DFT results

HSE06 gives an N vacancy with added H and F near the interface of Si3N4 on the polar faces of GaN (1.4 Å into the GaN from interface 1, the Ga face, (0001), of GaN against Si3N4) (remark: one site in one model; not checked against measurements) a binding energy (positive if bound) relative to free H and F atoms, charge +3 before and after of 9.52 eV, a binding energy (positive if bound) relative to free H and F atoms, charge +2 before and after of 7.70 eV, a binding energy (positive if bound) relative to free H and F atoms, charge +1 before and after of 6.31 eV, a binding energy (positive if bound) relative to a free H atom and a free F atom (Fermi level at the VBM of GaN) of 9.52 eV and a binding energy (positive if bound) relative to a free H atom and a free F atom (Fermi level at mid-gap of GaN) of 7.20 eV.
HSE06 gives a single oxygen vacancy co-decorated with H and F near the amorphous Al$_2$O$_3$/amorphous SiO$_2$ heterointerface (z = 1.2 Å into amorphous Al$_2$O$_3$, with z = 0 at interface 1) (remark: one site in one model; a nearby site is lower; a lower state of another sort isn't counted; includes a wider rearrangement of the stack; a lower structure may be missing; not checked against measurements) a binding energy (positive if bound) relative to free H and F atoms, charge +2 before and after of 8.13 eV, an atomic binding energy of H plus F (positive if bound), E$_F$ at the VBM of amorphous Al$_2$O$_3$ of 8.13 eV and a dissociation energy into a free H atom plus a free F atom, Fermi level at midgap of amorphous Al$_2$O$_3$ of 8.40 eV.
HSE06 gives a regular Si-Si bond with added H and F near the interface of SiO2 on Si(001) (model 2) (Si side of interface 1, d = 1.9 Å) (remark: one site in one model; not checked against measurements) a binding energy (positive if bound) relative to free H and F atoms, charge 0 before and after of 7.05 eV, a binding energy (positive if bound) relative to a free H atom and a free F atom (Fermi level at the VBM of Si) of 7.05 eV, a binding energy (positive if bound) relative to a free H atom and a free F atom (Fermi level at mid-gap of Si) of 7.05 eV and a binding energy (positive if bound) relative to a free H atom and a free F atom (Fermi level at the CBM of Si) of 7.05 eV.